DFT results

nitrided SiO2/Si(110), Si dangling bond (backed by three Si, a centre of the Pb family) near the interface, 0.8 angstroms inside the silicon from interface 1
functional: HISS
remark: one site in one model; shallow levels aren't counted
stable charge with the Fermi level at the VBM of Si: 1 e
stable charge with the Fermi level at the CBM of Si: -1 e